Simulation summary

Cu₄Cl₃Br in P3m1 by DFT (PBE) => hole mass (harmonic mean over directions) 0.604 m_e
La3Ge2N3O4 in I-4m2 by r2SCAN meta-GGA => hole mass (harmonic mean over directions) 1.078 m_e
AlGaIn₂O₆ in R3 by DFT (PBEsol) => hole mass (harmonic mean over directions) 1.674 m_e
GaInO₃ in R3̄ by GLLB-SC (remark: doubtful) => hole mass (harmonic mean over directions) 2.093 m_e
SnSi5C6 in Cm, +0.75% uniaxial strain along [001] by GFN1-xTB (tight binding) => hole mass (harmonic mean over directions) 1.280 m_e, energy relative to the unstrained cell 0.823 meV/atom, uniaxial stress, positive in tension 3.013 GPa
rock-salt CsCl in Fm-3m by revPBE (remark: doubtful) => hole mass (harmonic mean over directions) 2.209 m_e
CeOTe in F-43m by AM05 => hole mass (harmonic mean over directions) 1.196 m_e
HfSiO₄ (hafnium(IV) silicate) in P3̄m1 by DFT-LDA => hole mass (harmonic mean over directions) 1.337 m_e
MgZr2O5 in Cmcm, -0.75% biaxial strain in the (001) plane by DFT (PBEsol) (remark: doubtful) => hole mass (harmonic mean over directions) 1.425 m_e
Li₂AsPS₆ in Cm by PBE+SOC => hole mass (harmonic mean over directions) 1.120 m_e
WTiLi₂O₆ in P4/mmm by r²SCAN+rVV10 (remark: doubtful) => hole mass (harmonic mean over directions) 1.374 m_e
H₂GeMoO₆ in R3̄ by DFT (PBE) => hole mass (harmonic mean over directions) 1.017 m_e
ZrTiO4 in Pmma by DFT (PBEsol) => hole mass (harmonic mean over directions) 1.744 m_e
HfGeO4 in P4/nbm by DFT (PBE) (remark: doubtful) => hole mass (harmonic mean over directions) 1.983 m_e
PtSnS₄ in P2/m by rev-vdW-DF2 => hole mass (harmonic mean over directions) 0.549 m_e
Li₅SbO₅ in C2/m, uniaxially strained by -3% along [001] by DFT (PBE) => hole mass (harmonic mean over directions) 1.408 m_e, energy relative to the unstrained cell 5.287 meV/atom, uniaxial stress, positive in tension -5.664 GPa